At the PBEsol level, a Hf-on-Pu substitution in H3Pu in P63/mmc (site fraction 1/6) (remark: not the ground state) shows a density of states within about 0.4 eV of the Fermi energy of 1.096 states/eV per atom, a spin polarization P close to the Fermi level of 94.18 %, a total magnetization of the cell of 25.44 μB and a highest spin magnetic moment among all atomic sites of 4.079 μB.
According to r2SCAN-L, ScYZn6 in P4/mmm has a density of states within about 0.4 eV of the Fermi energy of 0.299 states/eV per atom.